AgIn3Sb2Te2 in P-4m2, #115
functional: BLYP
volume per atom: 38.5 Å3/atom

WMo3Se4Te4 in P3m1
functional: optB88-vdW
volume per atom: 24.4 Å3/atom